{"formula": "TiOF", "sg": "P41212", "xc": "r²SCAN+U", "electron effective mass in the ab plane [m₀]": 2.7, "m_e*[001] [m₀]": 3.2}
{"formula": "Pd3Zn2", "sg": "P4/mmm", "xc": "r2SCAN", "color coordinate L*": 81, "a*": 2, "CIELAB b* (+ yellow, − blue)": 5, "C*_ab": 6}
{"formula": "CaGa4O7", "sg": "Pmn21", "xc": "r2SCAN", "elastic stiffness constant C44 [GPa]": 7.8, "elastic stiffness constant C55 [GPa]": 10.9, "elastic stiffness constant C66 [GPa]": 9.0}
{"formula": "CaZrI6", "sg": "C2/c", "xc": "r²SCAN+rVV10", "main component V_zz of the EFG tensor at Ca [×10²¹ V/m²]": 0.21, "EFG asymmetry (Ca)": 0.83, "Ca NQCC (absolute value) [MHz]": 0.208, "highest pure quadrupole resonance frequency of calcium [MHz]": 0.041, "main component V_zz of the EFG tensor at Zr [×10²¹ V/m²]": -0.91, "EFG asymmetry (Zr)": 0.56}
{"formula": "YScNiCu", "sg": "F-43m", "xc": "r2SCAN", "real part of the dielectric constant at a wavelength of 633 nm": 0.63, "imaginary relative permittivity (2nk) at 633 nm": 10}
{"formula": "Hf2Co7", "sg": "Fmmm", "xc": "r2SCAN", "worst-axis resistivity scaling figure of merit ρ_0 × λ [×10⁻¹⁶ Ω m²]": 19.9, "current spin polarisation P [%]": 37}
{"formula": "FrInH4", "sg": "I41/amd", "xc": "r2SCAN", "density-of-states mass of conduction electrons [m₀]": 0.73, "CB effective density of states at 300 K [cm⁻³]": 1.6e+19, "energy difference between the first and second conduction bands [eV]": 0.04, "hole effective mass m_h* [m₀]": 1.7, "m*_DOS,h [m₀]": 3.8, "N_v at 300 K [cm⁻³]": 1.8e+20}
{"formula": "K6BrF5", "sg": "C2/m", "xc": "r²SCAN shifted to the HSE06 gap", "lowest photon energy with direct absorption coefficient α_dir ≥ 1 μm⁻¹ [eV]": 6.64, "calculated excess of the optical onset over the energy gap [eV]": 0.10, "lowest photon energy with direct absorption coefficient α_dir ≥ 10 μm⁻¹ [eV]": 7.95, "direct contribution to the absorption coefficient at 589 nm [per μm]": 0.00, "ideal solar conversion efficiency of a 0.5 micron thick PV cell without phonon-assisted absorption [%]": 0.0}
{"formula": "AuSnAs", "sg": "C2", "xc": "r²SCAN+rVV10", "elastic stiffness constant C46 [GPa]": -11.2}
{"formula": "Ta2GeC", "sg": "R3m", "xc": "r2SCAN", "Ta 5d PDOS per atom integrated over occupied states": 4.0, "occupied Ta 5d band center relative to the Fermi level [eV]": -3.90, "Ge 4s PDOS per atom integrated over occupied states": 1.3, "occupied Ge 4s band center relative to the Fermi level [eV]": -9.46, "Ge 4p PDOS per atom integrated over occupied states": 2.9, "occupied Ge 4p band center relative to the Fermi level [eV]": -3.71}
{"formula": "Na2Cr2TiTe6", "sg": "C2/m", "xc": "r²SCAN+rVV10", "calculated electronic band gap E_g with SOC included [eV]": 0.00}
{"formula": "C10H15N3O2", "sg": "P2/c", "xc": "r²SCAN+rVV10", "effective mass of electrons [m₀]": 11.00}